Within PBEsol, Hf replacing Nb (Hf_{Nb}) in tetragonal Nb4N5 in I4/m, no. 87 (doped with 25% hafnium) is found to have a density of states within about 0.4 eV of the Fermi energy of 0.248 states/eV per atom. Zn replacing Co (Zn_{Co}) (site 4 of 5) in hexagonal RhCo4 in P-6m2, no. 187 (doped with 12.5% zinc) was studied in LDA, where its density of states within about 0.4 eV of the Fermi energy equals 1.138 states/eV per atom, its spin polarization around the Fermi energy equals -20.90 %, its net spin magnetization integrated over the cell equals 12 μB and its max. atomic spin moment ms equals 1.740 μB. Neutral Ta on the Ir site (Ta_{Ir}) in tetragonal Hf2TaIr in P4/mmm, no. 123 (cell size N_atoms = 32) was studied in r2SCAN, where its density of states within about 0.4 eV of the Fermi energy equals 0.870 states/eV per atom. Within r2SCAN, cubic ordered Hf0.25Zr0.75P in Pm-3m, no. 221 is found to have a density of states within about 0.4 eV of the Fermi energy of 0.440 states/eV per atom.